DFT results

compound; symmetry; case; theory; remark; result
Sr2HfZrO6; I4/m, tetragonal; -; PBE; doubtful: it includes the strain energy of another functional's geometry; E_form -3.4 eV/atom
CdZn3Se2STe; Cmm2, orthorhombic; -; PBE; -; "harmonic average of the effective mass of holes over crystal directions 0.208 m_e; energy of mixing ΔE_mix (reference states: CdZn3Se3Te and CdZn3S3Te, both in space group Pmm2) 2.301 meV atom⁻¹"
ScIrSi3; I4mm, tetragonal; -; PBEsol; -; "cell length a 4.050 angstrom; c-axis lattice parameter 9.775 angstrom; ρ 6.658 g cm⁻³; mean NN distance 2.433 angstrom; shortest interatomic contact 2.277 angstrom"
(100)-oriented In2GaAs2Sb surface; Imm2, orthorhombic; 6.5 Å thin film; r2SCAN; -; surface energy σ 0.6 J/m²
ZrTi3Si8; Amm2, orthorhombic; -; optB88-vdW; -; electronic DOS in a window of about ±0.4 eV centered on the Fermi energy 0.294 states/eV per atom
WMoO6; Pm, monoclinic; 2D sheet, 1 ML; r2SCAN+rVV10; -; theoretical direct band gap 2.461 eV
(001)-oriented alpha-TiPt surface; -; 4.8 Å thin film; PW91; -; electronic DOS in a window of about ±0.2 eV centered on the Fermi energy 0.854 states/eV per atom
(100)-oriented InGaSTe surface; Pmn2_1, orthorhombic; 6.1 Å thin film; PBE0@PBE; -; ionization potential (IP) 5.9 eV
(100)-oriented YMnAl surface; P4/nmm, tetragonal; 4.2 Å thin film; r2SCAN; doubtful; vacuum work function 3.5 eV
CuP2; P21/c; (110) surface, 3.5 Å film; r2SCAN; -; ionization potential (IP) 5.0 eV
GaAl4As5; Imm2; (100) surface, 8.0 Å film; PBE; -; conduction band minimum below the vacuum level 4.0 eV
(100)-oriented RuPb2 surface; P4_2/mnm, tetragonal; 16.8 Å thin film; PW91; doubtful: it includes the strain energy of another functional's geometry; surface energy σ 0.9 J/m²